We ran r2SCAN on the H–vacancy complex in Ta (Im3̄m) (H coordinated by 5 Ta) and found that its vibrational energy ħω of H in the fixed host (lowest of three modes) is 61 meV, its vibrational energy ħω of H in the fixed host (middle of three modes) is 61 meV and its vibrational energy ħω of H in the fixed host (highest of three modes) is 175 meV. We ran r2SCAN on P42/nmc-phase ZrO₂ whose cation sites are 6.25% Nb and whose anion sites are 3.12% N (cell and ions relaxed to zero stress, single Zr₃₀Nb₂O₆₂N₂ SQS cell) (remark: not checked against measurements) and found that its shortest edge of the pseudocubic cell is 5.091 Å, its middle edge of the pseudocubic cell is 5.092 Å and its longest edge of the pseudocubic cell is 5.237 Å. When an In atom (with a share of the trapped electrons; neighbours O at 2.13, 2.13 and 2.14 Å; nearest metal In at 2.76 Å; 3.46 Å from the defect) at interstitial H (charge -1; as a hydroxyl; nearest metals Zn at 2.4 Å, Zn at 2.4 Å, Ga at 3.1 Å, In at 3.4 Å and Ga at 3.4 Å) in amorphous In-Ga-Zn oxide (In:Ga:Zn = 1:1:4) is calculated with r2SCAN ΔSCF (remark: not checked against measurements; a learned potential made the glass; metals trap two of the electrons, and in HSE06 such forms are almost never as stable as charge +1; without the cell's charged background, about 0.2 eV higher per unit of positive charge), the core-level In 3d binding-energy shift (relative to its element's mean in the defect-free film) is -0.25 eV. When bond cleavage in CHNH₂* to yield NH₂* and CH* on the Si-terminated HfSi(210) slab (bulk cell with b < c < a) is calculated with optB88-vdW//rev-vdW-DF2 (remark: the same calculation in rev-vdW-DF2 missed its lab check), the activation barrier from the adsorbed reactant is 0.83 eV. When a pseudomorphic W film on Pd(100) (2 ML) is calculated with r2SCAN+rVV10 (remark: the slab's magnetism may be an artefact), the work function is 4.91 eV, the shortest distance from the first layer to substrate Pd is 2.69 Å, the Bader charge per atom of the first layer is 0.49 e, the magnitude of the top layer's Hirshfeld spin moment per atom is 0.00 μB and the top layer's d-band centre relative to the Fermi level is -0.01 eV. When the reaction 1/2 [RuF5]2(g) + 9/8 Si2H6(g) → RuSi(s) + 5/4 SiF4(g) + 27/8 H2(g) is calculated with r2SCAN+rVV10//rev-vdW-DF2 (remark: this method missed its lab check, putting depositions too far uphill), the electronic reaction energy is -11.52 eV, the reaction free energy with each gas at 1 bar (200 °C) is -13.11 eV, the reaction free energy with each gas at 1 bar (300 °C) is -13.42 eV and the reaction free energy with each gas at 1 bar (400 °C) is -13.72 eV. We ran r2SCAN on a substrate-free layer, 1.13 nm thick, parallel to the (110) plane of CuAl₂ (I4/mcm) (11-atomic-layer slab, both surfaces Al-terminated, unrelaxed spacing of 0.77 Å to the subsurface Cu layer, T = 300 K, transport along [11̄1̄]) (remark: not checked against measurements) and found that its ballistic conductance per width is 12.8 G₀/nm, its ballistic conductance per cross-sectional area is 0.879 ×10¹⁵ S/m², its ratio to the bulk's ballistic conductance per area is 0.920 and its ratio to the bulk's conductivity (at the same constant relaxation time) is 0.810. We ran transition-state theory on rev-vdW-DF2//r2SCAN+rVV10 on HfCl4 adsorbed on a full inhibitor layer of trimethoxy(phenyl)silane (bound by SiPh(OMe)3 → SiC9H13O3* + ½ H2; 1.3 per nm²), less one molecule per cell, on bare W(110) surface (cell footprint 1.48 nm²) (remark: not checked against measurements; with estimated vibrations) and found that its Arrhenius activation energy of molecular desorption (250 °C) is 2.70 eV, its log10 of the rate constant of molecular desorption in s⁻¹ (150 °C) is -13.8, its log10 of the rate constant of molecular desorption in s⁻¹ (250 °C) is -7.7 and its log10 of the rate constant of molecular desorption in s⁻¹ (350 °C) is -3.5. We ran HSE06-D3(BJ) on r2SCAN+rVV10 geometries on one H₂O molecule on freestanding N-doped porous graphene (pore of one missing six-atom ring, 6 substitutional N atoms at the rim) (dissociated and chemisorbed) (remark: one such state, which may not be the lowest; the spin state depends on the k-mesh) and found that its net spin moment is 2 μB. When a Cl atom (in Cl5Ta; bonded to Ta, and to Si of the surface) of reacted TaCl5 (inserted into a surface Si-O bond) on dried amorphous SiO2, with strained, exposed Si and 1.4 free OH per nm² (coverage 0.69 per nm²) is calculated with r2SCAN ΔSCF on r2SCAN+rVV10 geometries (remark: its lab check passed, but had no case like this; one small patch, and a learned potential made the glass; the surface is metastable, as it has a lower form; other products may be lower), the core-level Cl 2p3/2 binding energy (from the vacuum level of the adsorbate-free surface, calibrated to one measured line) is 206.13 eV. We ran harmonic transition-state theory on rev-vdW-DF2 on BHCl(ads) → BH(ads) + Cl(ads) on the Ru(0001) surface (remark: this method missed its lab check on barriers) and found that its log10 of the forward rate constant in s⁻¹ (200 °C) is 8.7, its log10 of the forward rate constant in s⁻¹ (300 °C) is 9.4, its log10 of the forward rate constant in s⁻¹ (400 °C) is 9.9 and its log10 of the backward rate constant in s⁻¹ (300 °C, per site at unit coverages) is 4.8. We ran r2SCAN on HSE06 geometries on an oxygen–oxygen defect pair (Oᵢ–O_{C}) in 4H-SiC (4H polytype, charge +1, spin 1/2, on the hexagonal site of C, about Cs symmetry, nucleus: C with 4 Si at 1.87 to 1.89 Å, 1.89 Å from the atom with the most spin) (remark: this charge is never the stable one) and found that its net spin on the atom (in its Voronoi cell) is 0.065 electrons. When the gas-phase reaction Hf(NMe2)3(OSiH3) → Hf(NMe2)3 + OSiH3 is calculated with a collision-limit estimate on ωB97M-V//PBE0-D3(BJ) (remark: not checked against measurements), the log10 of an upper bound on the high-pressure rate constant in s⁻¹ (200 °C) is -46.5, the log10 of an upper bound on the high-pressure rate constant in s⁻¹ (300 °C) is -35.1 and the log10 of an upper bound on the high-pressure rate constant in s⁻¹ (400 °C) is -27.0. When the gas-phase electron-impact dissociative ionization RuF₅ + e⁻ → F⁺ + RuF₄ + 2e⁻ is calculated with CCSD(T)//ωB97X-D3(BJ) (remark: not checked against measurements; some of this molecule's thresholds have a large triples correction), the thermochemical threshold energy at 0 K is 19.80 eV. We ran PBE0-D3(BJ)//ωB97X-D3(BJ) on the gas-phase dissociative ionization e⁻ + Ti(C5Me5)(OMe)3 → Ti(C5Me5)(OMe)2 + OCH3⁺ (rearranged) + 2 e⁻ (remark: not checked against measurements) and found that its thermochemical threshold energy at 0 K is 10.82 eV. We ran r2SCAN on a Ga atom (bonded to 5 O at 1.84 to 2.18 Å) in amorphous InGaZnO₄ generated with a cooling rate of 3 K/ps (defect-free, melt-quenched sample 3) (remark: such values missed their lab check; a learned potential made the glass) and found that its quadrupole coupling C_Q of ⁷¹Ga is 12.1 MHz and its field-gradient asymmetry η is 0.07.